ScHfFe₂ (P4/mmm, No. 123) / DFT-r2SCAN / main component V_zz of the EFG tensor at Sc: 1.55 ×10²¹ V/m² / η of the EFG at Sc: 0.78 / magnitude of the Sc quadrupole coupling constant: 8.25 MHz / highest nuclear quadrupole resonance frequency of scandium: 1.65 MHz / main component V_zz of the EFG tensor at Hf: -14.2 ×10²¹ V/m² / η of the EFG at Hf: 0.48
In₈IrO₈ (Fm3̄m, No. 225) / DFT-r2SCAN / main component V_zz of the EFG tensor at Ir: 0.00 ×10²¹ V/m² / main component V_zz of the EFG tensor at O: 3.59 ×10²¹ V/m² / η of the EFG at O: 0.00 / magnitude of the O quadrupole coupling constant: 2.22 MHz / highest nuclear quadrupole resonance frequency of oxygen: 0.667 MHz
YTi₄N₆ (Cmcm, No. 63) / DFT-r2SCAN / main component V_zz of the EFG tensor at Y: 7.12 ×10²¹ V/m² / η of the EFG at Y: 0.01
Zr₃PdZn₃ (Imm2, No. 44) / DFT-r2SCAN / main component V_zz of the EFG tensor at Pd: 11.0 ×10²¹ V/m² / η of the EFG at Pd: 0.43 / magnitude of the Pd quadrupole coupling constant: 175 MHz / highest nuclear quadrupole resonance frequency of palladium: 50.9 MHz